- BaNi<sub>2</sub>Si in P6<sub>3</sub>/mmc, neutral point defect V<sub>Ni</sub>, 32-site supercell, all Δμ = 0 relative to the elemental phases: r²SCAN formation energy 1.02 eV
- Nb2WS4Se2, P substituting for Se in a sheet, 1 in 8: r²SCAN lattice constant a 5.781 Å, lattice constant b 10.03 Å, height between the outermost atoms 3.400 Å, mean distance from the doped site to its 3 nearest neighbours 2.447 Å, change in area per atom -0.176 %
- NbRhNi<sub>4</sub> in F-43m, neutral point defect V<sub>Ni</sub>, 24-site supercell, all Δμ = 0 relative to the elemental phases: PBEsol formation energy 1.62 eV
- ScZn2 in P63/mmc, Cd substituting for Zn (6-fold site), 1 in 24: AM05 (remark: doubtful: it includes the strain energy of another functional's geometry) substitution energy 0.37 eV
- pyrite-type PbO2 in Pa-3: MACE-MPA-0 (machine-learned potential) formation energy -0.95 eV/atom; vs lab value: PbO2 (P42/mnm): formation enthalpy -270.06 kJ/mol (298 K)
- Ta<sub>2</sub>Se in P4/nmm, point defect Au<sub>Ta</sub> (14-fold site), 1/16 substitution: PBEsol density of states within about 0.4 eV of the Fermi level 0.627 states/eV per atom
- RbBeI3 in C2/m, (001) surface, 12.0 Å film: HSE06 calculated smallest direct gap 5.024 eV
- RuCoCu2 in P4/mmm, Pt substituting for Co, 1 in 9: PBEsol substitution energy -0.69 eV